Simulation summary

According to B3LYP-D4/C-PCM with no outer waters, [CrO$_{2}$(C$_{3}$H$_{3}$O$_{4}$)(OH)](aq) (tetrahedral, singlet, ligand bound by 1 carboxyl O, protonated at carboxyl O; ligand, in any protonation state: malonate) has an O–H distance for the bond involving the most positive hydrogen atom of 0.979 angstrom, a ZPE of 226.5 kJ/mol and a chromium coordination number (CN) of 4.

At the r2SCAN+rVV10//rev-vdW-DF2 level, CH$_{3}$(ads) on C54-TiSi$_{2}$(111) (Si-term., 10.3 Cl/nm² preadsorbed) (lateral cell area: 1.36 nm²) (remark: the same calculation in rev-vdW-DF2 missed its lab check on clean surfaces; the surface itself rearranges; the layer rearranges into a lower form than its reference; an adsorbed state may be short-lived; the layer has a lower arrangement that the search missed; may include a further rebuilding of the surface) shows an energy of adsorption (negative = exothermic) of -1.76 eV.

At the HSE level, O-site N near the a-HfO$_{2}$/a-InGaZn$_{4}$O$_{7}$ interface (layer: amorphous InGaZn$_{4}$O$_{7}$, distance from interface 2: 0.8 Å, bonded atoms: 1 Hf + 1 In + 2 Zn) (remark: one site in one model; includes a wider rearrangement of the stack; this method missed its lab check) shows an effective correlation energy U_eff at charge state 0 of -0.86 eV.

At the CCSD(T)//ωB97X-D3(BJ) level, the gas-phase ion-pair formation e⁻ + AuMe3(PMe3) → AuMe2(PMe3)⁺ + CH3⁻ + e⁻ (remark: not checked against measurements) shows a reaction threshold energy from thermochemistry at 0 K of 8.27 eV.

At the rev-vdW-DF2 level, interstitially dissolved O in the subsurface region of CoSi$_{2}$(110) terminated by Co and Si (O coverage 9.9 atoms/nm² (8 per cell), most weakly bound atom at its most stable site 2.15–4.3 Å below the surface, the rest staying adsorbed) shows a maximal host-lattice displacement u$_{max}$ produced jointly by all O atoms in the cell of 0.95 angstrom and a total strain energy of the substrate in the simulation cell, arising from all its O atoms of 6.41 eV.

At the transition-state theory with Eckart tunneling on ωB97M-V//ωB97X-D3(BJ) level, the gas-phase oxygen transfer Mo(EtCp)2 + N2O → MoO(EtCp)2 + N2 (remark: this method missed its lab check on rates; in ωB97M-V at 300 °C it's limited by collisions, so only an upper bound; needs a change of spin, so may be far slower; another path, which needs no crossing of spins, may set the rate; overstated, as the saddle lies below the reactants; a far lower saddle may exist) shows a log10 of the high-pressure rate constant k$_{∞}$ (cm³ molecule⁻¹ s⁻¹) on the singlet potential energy surface at T = 100 °C of -9.4, a log10 of the high-pressure rate constant k$_{∞}$ (cm³ molecule⁻¹ s⁻¹) on the singlet potential energy surface at T = 200 °C of -9.4, a log10 of the high-pressure rate constant k$_{∞}$ (cm³ molecule⁻¹ s⁻¹) on the singlet potential energy surface at T = 300 °C of -9.4 and a log10 of the high-pressure rate constant k$_{∞}$ (cm³ molecule⁻¹ s⁻¹) on the singlet potential energy surface at T = 400 °C of -9.7.

According to r²SCAN, the complex formed by substitutional B on the Ga site and substitutional Ca on the Ga site (B$_{Ga}$–Ca$_{Ga}$) in wurtzite gallium mononitride (P6$_{3}$mc, #186) (charge -1, Cs symmetry, local vibrational mode: the 6th highest of 8 found about its light atoms, in a phonon gap) (remark: its lab check passed, but had no case like this; the structure may be metastable in r2SCAN) has an ω$_{harm}$ of 461 cm^-1 and a harmonic vibrational frequency with the defect's ¹¹B replaced by ¹⁰B of 466 cm^-1.

According to r²SCAN, Sc on Si's site next to a vacancy of Si in 4H-SiC (P63mc) (on the quasi-cubic site of Si and the quasi-cubic site of Si, net spin 2 μB at charge -1 and 3 μB at charge -2, in a metastable form at charge -2) (remark: the same atoms are lower as another defect; the spin is unsure; the pair isn't bound at some charges) has a configuration coordinate displacement ΔQ for the -1/-2 transition of 3.69 amu^½ Å and a largest shift in atomic position between the relaxed -1 and -2 charge states of 0.64 angstrom.

According to ωB97M-V/C-PCM//B3LYP-D4, Si-O bond cleavage in Si(CF$_{3}$)(OH)$_{2}$-OSiH$_{3}$ by OH⁻ in water (cluster model of a low-k film or silane monolayer) (plus 3 explicit H2O, etchant conc. 1 M, proceeding associatively) (remark: this method missed its lab check; the change with temperature is unreliable) has a log10 of the per-bond transition state theory rate in s⁻¹ at 80 °C in 1 M etchant of 6.5.

According to HSE, an As vacancy near the interface of pseudomorphic Al0.25Ga0.75As on GaAs(001) (3.5 Å into the GaAs from interface 1, at a site bonded to 4 Ga) (remark: one site in one model; a metastable level; this method missed its lab check; includes rebonding) has an E$_{T}$,vert(0→-1) − E$_{V}$(GaAs) of 1.09 eV, a lattice relaxation energy following the vertical 0 → -1 transition of 0.49 eV, an E$_{T}$,vert(-1→0) − E$_{V}$(GaAs) of 0.12 eV, a lattice relaxation energy following the vertical -1 → 0 transition of 0.48 eV and a configuration coordinate displacement ΔQ for the 0/-1 transition of 13.9 amu^½ Å.

At the r²SCAN level, an O atom (neighbours Ga at 1.90 Å (which has 3 O), In at 2.15 Å (6 O), In at 2.20 Å (5 O); 3.25 Å from the defect) at an O vacancy (charge 0; the missing O was bonded to 2 Ga and 1 Zn; nearest metals Ga at 1.6 Å, Ga at 1.7 Å, Zn at 2.7 Å, Ga at 3.4 Å and Zn at 3.5 Å) in amorphous oxide with a metal composition of In:Ga:Zn = 2:3:1 (remark: not checked against measurements; a learned potential made the glass; with the core hole its sign may differ) shows an O 1s binding energy shift without final-state effects, relative to the O average in the defect-free film of -0.41 eV and a change in the atom's initial-state O 1s binding energy on introducing the defect of -0.24 eV.

At the rev-vdW-DF2 on r2SCAN+rVV10 geometries level, one H2 molecule in amorphous MgAl2O4 (at one cell's bottleneck, in a ring of 3 Al, 1 Mg and 4 O atoms, centred 1.68 Å from the nearest atom of the undisturbed glass, closest contact H to Al 1.89 Å) (remark: not checked against measurements; a learned potential made the glass) shows a permeation activation energy E$_{P}$ (maximum along the most favorable pathway through the glass, measured from the free gas) of 2.06 eV and a bottleneck energy of the easiest diffusion path through the glass, relative to the most stable site of 1.71 eV.